DFT results

hexagonal Fe2Si (diiron silicide) [P-62m], (10-10) surface, 22.2 Å film / r²SCAN / magnetization M 1.47 μB per atom
monoclinic W5V2(0 0 1) surface [C2/m], 13.7 Å film / HISS / theoretical band-gap energy 0.00 eV
monoclinic RaS2 [C2/c] / r²SCAN (remark: doubtful: it includes the strain energy of another functional's geometry) / ΔHf -1.58 eV/atom
rhombohedral Cu3Pt3Co(11-20) surface [R3m], 6.6 Å film / r²SCAN / density of states within about 0.2 eV of the Fermi energy 0.833 states/eV per atom / spin polarisation near the Fermi level -8.87 % / largest single-site spin moment (m_max) 2.118 μ_B
B1 indium monophosphide, Hf_In defect, 6.25% Hf / DFT-LDA / density of states within about 0.4 eV of the Fermi energy 0.481 states/eV per atom
monoclinic BaNb2O6 (barium metaniobate) [C2/m] / GGA-PBEsol (remark: doubtful) / orientationally averaged effective hole mass (harmonic average) 1.331 mₑ
tetragonal AlInCdSe4 [I-4], P_Se defect, 1 in 20 / GAM (remark: doubtful: it includes the strain energy of another functional's geometry) / ΔE_sub 1.86 eV
monoclinic ordered In0.625Ga0.375Te0.25Se0.5S0.25 [Pm] / rev-vdW-DF2 / average electron effective mass 0.08 mₑ
rhombohedral ZnCd6S2Se5 [R3m], Ga_Cd defect (site 1 of 6), 1 in 24 / r²SCAN / theoretical maximum bandgap in the neighbourhood of the Fermi energy 0.883 eV / theoretical HOMO-LUMO energy gap ΔEHL 0.000 eV
SrV3O7 [Pmmn], Fe substituting for V (10-fold site), 8.33% Fe / GGA-PBEsol (remark: doubtful: the moment doesn't fit the electron count, so bands are partly filled on this k-mesh) / total spin magnetic moment of the cell 14.43 μ_B / largest single-site spin moment (m_max) 3.257 μ_B
tetragonal LaBaO [P4/nmm], neutral V_O defect, 24-atom cell, from the pure elements / vdW-DF-cx (remark: doubtful: it includes the strain energy of another functional's geometry) / defect formation energy 6.57 eV
trigonal ordered HfTa0.5Nb1.5C3 [P-3m1], neutral V_Hf defect, 36-atom cell / HSE / density of states within about 0.4 eV of the Fermi energy 0.211 states/eV per atom
monoclinic Sn2TaZrS8 [P2/m] / HSEsol / density of states within about 0.4 eV of the Fermi energy 0.183 states/eV per atom
L12 Pt3Mn, Zn_Pt defect, 1 in 24 / HSE / density of states within about 0.4 eV of the Fermi energy 0.474 states/eV per atom / spin polarisation near the Fermi level 3.50 % / largest single-site spin moment (m_max) 4.351 μ_B
rhombohedral La2GeI2 [R-3m], As_Ge defect, 1 in 7 / HSE06+D3(BJ) (remark: doubtful) / total spin magnetic moment of the cell 1 μ_B
tetragonal Mo4W5(1 1 0) surface [I4/mmm], 13.3 Å film / PET-OMat-S (machine-learned potential) / E_surf 2.92 J m⁻²
trigonal La3GeS2(11-20) surface [P-3m1], 6.4 Å film / r²SCAN / density of states within about 0.2 eV of the Fermi energy 0.702 states/eV per atom
tetragonal SnAg(1 0 1) surface [I4/m], 8.9 Å film / DFT-LDA (remark: doubtful: it includes the strain energy of another functional's geometry) / E_surf 0.73 J m⁻²
Ti3TaGe2Si6 [C222], neutral Ge vacancy, 24-atom cell / GGA-PBEsol / density of states within about 0.4 eV of the Fermi energy 0.443 states/eV per atom
tetragonal Ir4FeRu4(1 1 0) surface [I4/mmm], 11.3 Å film / r²SCAN / work function Φ 5.13 eV
trigonal Ni4Co5Ir [P3m1] / PET-OMat-S (machine-learned potential) / VRH shear modulus G 93.99 GPa / polycrystalline Young's modulus (Hill) 242.7 GPa / elastic constant C11 345.3 GPa / elastic constant C12 141.0 GPa / elastic constant C13 106.2 GPa / elastic constant C33 348.1 GPa
monoclinic SnNbSe4 [C2/m] / r²SCAN+D3(BJ) / density of states within about 0.2 eV of the Fermi energy 0.411 states/eV per atom
tetragonal Ni3Ir(1 1 0) surface [P4/mmm], 5.5 Å film / HSE / theoretical band-gap energy 0.00 eV
cubic CoRuHfSc [F-43m] / r²SCAN / cell parameter a 6.335 Å / density ρ 10.02 g/cm³ / mean NN distance 2.743 Å / shortest interatomic contact 2.743 Å
tetragonal Cu2NiPt [I4/mmm], neutral Ni_Cu defect, 32-atom cell, from the pure elements / GGA-PBEsol / defect formation energy 0.04 eV
orthorhombic NbTa2P(0 1 0) surface [Cmcm], 9.6 Å film / HSE / density of states within about 0.2 eV of the Fermi energy 0.572 states/eV per atom
KClF6 [R-3], (11-20) surface, 3.7 Å film / r²SCAN / CBM depth below vacuum 5.37 eV
orthorhombic Al2PdRu [Cmmm] / SG4 / density of states within about 0.4 eV of the Fermi energy 0.244 states/eV per atom
monoclinic TiCoScSi2 [C2/m], neutral Ti_Si defect (3-fold site), 30-atom cell / GGA-PBEsol / density of states within about 0.4 eV of the Fermi energy 0.709 states/eV per atom
orthorhombic Al3Co6NbTi2 [Pmm2], Mg_Ti defect (next to 4 Al and 8 Co), 1 in 8 / r²SCAN+rVV10+SOC / density of states within about 0.4 eV of the Fermi energy 0.637 states/eV per atom
rhombohedral GaY8Ge3Te4 [R-3m], neutral Ga_Ge defect, 32-atom cell, from the pure elements / PET-OMat-S (machine-learned potential) / defect formation energy 1.12 eV
tetragonal CuPt2Y [P4/mmm], Ag_Pt defect, 1 in 16 / r²SCAN / cell parameter a 4.125 Å / unit-cell parameter c 3.955 Å / doped-site bond distance d_avg, averaged over the 12 nearest neighbours 2.907 Å / change in average atomic volume 0.826 %